DFT (LDA) gives BaAg2SnS4 (space group I222) (-2.4% uniaxial strain along [010]) a theoretical band gap of 0.23 eV. In the lab, unstrained BaAg2SnS4 (orthorhombic, I222) shows a band gap of 1.88 eV (single crystal).
DFT (LDA) predicts that YCuIn5 (space group P4/mmm) (remark: doubtful: it includes the strain energy of another functional's geometry) has an energy of formation of -0.27 eV per atom.
DFT-PBEsol gives Sc2SnC (space group R-3m) an energy of formation of -0.74 eV per atom.
DFT-PBEsol gives K2Tl3InBr6 (space group C2) (remark: doubtful) a hole mass (harmonic mean over directions) of 0.689 m_e.
SevenNet-0 (machine-learned potential) predicts that Sc4HfTaCo6 (space group I4/mmm) has an elastic constant C44 of 25.11 GPa, a Poisson's ratio (Hill average) of 0.405, a longitudinal speed of sound in a polycrystal of 4.504 km/s, a transverse speed of sound in a polycrystal of 1.797 km/s and an elastic Debye temperature of 244.9 K.
DFT-PBEsol gives ordered GaTe0.5S2.5 (space group P1) (remark: doubtful: two programs disagree under PBEsol) a volume of 25.5 Å³ per atom.
DD-RSH-CAM gives ordered Sc0.5Ga0.5N (space group R-3m) a theoretical smallest direct gap of 4.176 eV.
r²SCAN+D3(BJ)-ATM predicts that Ca2LaNbO6 (space group I4/m) has a volume of 14.4 Å³ per atom.
DFT-PBEsol gives SiGe (space group P4322) a volume of 21.3 Å³ per atom.
DFT-r2SCAN gives delafossite CuAlO2 (space group R-3m) (+2% uniaxial strain along [0001], other dimensions held) a mean distance to the nearest neighbour of 1.905 Å, a shortest distance from Cu to its first shell of neighbours of 1.903 Å and a longest distance from Cu to its first shell of neighbours of 1.903 Å.
RS-DDH predicts that In3AsS3 (space group Cm) (+4.5% [001] uniaxial strain, lateral dimensions fixed) has a theoretical band gap of 0.93 eV.
rSCAN gives Cd2MgS2Te (space group P3m1) (remark: doubtful: it includes the strain energy of another functional's geometry) an energy of formation of -0.92 eV per atom.
DFT-PBEsol predicts that AuBS2 (space group P21) has a hole mass (harmonic mean over directions) of 0.681 m_e, a shear modulus (Hill average) of 36.26 GPa, a Young's modulus (Hill average) of 91.91 GPa, a Poisson's ratio (Hill average) of 0.268 and a longitudinal speed of sound in a polycrystal of 4.198 km/s.
SOGGA predicts that CaPtCu2 (space group R3m) (using the CaNiCu2 cell parameters) has a density of states within about 0.2 eV of the Fermi level of 0.388 states/eV per atom and a mean Fermi velocity of 5.901 10⁵ m/s.
PET-MAD-S 1.6 (machine-learned potential) gives LaSiAl3 (space group I4mm) a bulk modulus of 85 GPa.
DFT-PBEsol predicts that BaSrSnS4 (space group Ama2) has an energy of formation of -1.47 eV per atom.
DFT-PBEsol predicts that AuAg4Sn (space group Pm) has a lattice constant a of 3.029 Å, a lattice constant b of 4.715 Å, a lattice constant c of 7.624 Å, a density of 11.62 g/cm³, a mean distance to the nearest neighbour of 2.868 Å and a mean distance from Sn to its 12 nearest neighbours of 2.953 Å.
evGW@r²SCAN predicts that CaAg2SiSTe3 (space group Cm) has a theoretical band gap of 2.40 eV.
MACE-MPA-0 (machine-learned potential) predicts that Mg3V2O8 (space group Cmce) (+1% biaxial strain in the (100) plane) has an energy relative to the unstrained cell of 1.656 meV/atom and a mean in-plane stress, positive in tension of 2.290 GPa.
HISS predicts that RbIBr2 (space group P63/mmc) has a mean electron mass of 0.74 electron masses.
PET-MAD-S 1.6 (machine-learned potential) gives GaAl3BAs5 (space group R3m) (+1.5% equibiaxial strain in (0001), other strain components zero) (remark: without LO-TO splitting) a top optical phonon of 610 cm⁻¹.
DFT-PBEsol predicts that ordered Ba0.5Ca0.5Te (space group R3m) has a lowest optical phonon at the zone centre (negative if imaginary) of 77.17 cm⁻¹, a mean electronic relative permittivity of 6.576, a long-wavelength refractive index (mean over directions) of 2.564 and a birefringence (extraordinary less ordinary index) of 0.159.
rSCAN gives ordered CsBa0.5Sr0.5Cl3 (space group P4/m) (remark: doubtful: it includes the strain energy of another functional's geometry) an energy of mixing from CsSrCl3 and CsBaCl3 in the P4/mbm structure of 5.170 meV/atom.
DFT-HSE06 predicts that ordered Mg0.25Cd0.75Se0.75Te0.25 (space group P3m1) has an energy of formation of -0.87 eV per atom.